First-principles data

DFT (r2SCAN) run on Cd2MgSSeTe in C2/c, monoclinic finished: D_calc = 5.783 g/cc, average nearest-neighbor distance = 2.715 Å, a = 6.945 Å, lattice parameter b = 12.26 Å, c lattice constant = 6.975 Å, angle β between the conventional lattice vectors a and c = 109.3 °
MEAM (force field) run on Cu4Pt in I4/m, tetragonal finished: lowest zone-center optical phonon frequency (negative if imaginary) = 132.5 cm^-1
DFT (r2SCAN) run on AsCu3Se4 in Pmn2_1, orthorhombic, point defect Se_i×, 32-atom cell finished: maximum atomic displacement in the host lattice = 1.272 Å
MS-PBEl run on CNTi3Zn in P-3m1, trigonal finished: DOS near E_F (about ±0.4 eV) = 0.438 states/eV per atom